Computed values

We ran r2SCAN+D3(BJ)-ATM on FrO$_{4}$Rb$_{2}$Ta in I$\bar{4}$2m (-1% equibiaxial strain in (001)) and found that its lowest optical phonon at the zone centre (negative if imaginary) is -28.82 cm⁻¹, its mean electronic relative permittivity is 2.747, its long-wavelength refractive index (mean over directions) is 1.657 and its birefringence (extraordinary less ordinary index) is -0.008.
When W2Ti2Si3Ge in Pm is calculated with DFT (PBEsol), the lowest optical phonon at the zone centre (negative if imaginary) is 74.33 cm⁻¹, the electron-phonon coupling constant λ is 0.338 and the electrons' mean free path at 300 K is 7.893 nm.
When Al$_{2}$Ga$_{2}$InP$_{5}$ in Cm is calculated with DFT (PBEsol), the lowest optical phonon at the zone centre (negative if imaginary) is 67.44 cm⁻¹, the mean electronic relative permittivity is 9.763 and the long-wavelength refractive index (mean over directions) is 3.125.
We ran PET-OMat-S (machine-learned potential) on half-Heusler HfPbPt and found that its lowest optical phonon at the zone centre (negative if imaginary) is 125.0 cm⁻¹, its mean lattice thermal conductivity at 300 K is 7.351 W/(m K) and its mean lattice thermal conductivity at 300 K with a single isotope of each element is 7.384 W/(m K).